DFT results

[r²SCAN] orthorhombic MgZnO₂ (space group Pmc2₁), point defect Ir_Mg, ordered phase of the alloy (remark: this charge state isn't settled): net atomic charge of Ir from Bader analysis, defect charge state -1 = 0.33 e